With DFT (r2SCAN), we obtain for Zr3TaBN3 [Cmcm, No. 63] a volume of 11.9 Å³ per atom.

Calculations on CsLiNi12Ta2O18 [C2/m] with r²SCAN+U yield a volume of 11.6 Å³ per atom.

With DFT (LDA), we obtain for Hf12PbGe4C6Bi [P-6, No. 174] a volume of 15.8 Å³ per atom.

With DFT (r2SCAN), we obtain for MnRh3IrGa3 [Fd-3m] a volume of 13.7 Å³ per atom.

With DFT (r2SCAN), we obtain for Tc3N [P-6m2, No. 187] a volume of 11.9 Å³ per atom.

With DFT (r2SCAN), we obtain for PdCu47Ge6 [P-6, No. 174] a volume of 11.9 Å³ per atom.

Calculations on MgGa4GeP6 [C222, No. 21] with DFT (r2SCAN) yield a volume of 20.8 Å³ per atom.

With r²SCAN+rVV10, we obtain for NaLiLa4Co2Zn2B2 [P4mm, No. 99] a volume of 22.3 Å³ per atom.

Calculations on ScZrTe4 [P2/m, No. 10] with DFT (r2SCAN) yield a volume of 31.7 Å³ per atom.

With DFT (r2SCAN), we obtain for Ti2CSb2 [P-3m1, No. 164] a volume of 19.1 Å³ per atom.

With r²SCAN+rVV10, we obtain for MgZnBeTe3 [P3_1, No. 144] a volume of 27.7 Å³ per atom.

Calculations on Ta16SiSe8 [P4mm, No. 99] with r²SCAN+D4 yield a volume of 21.4 Å³ per atom.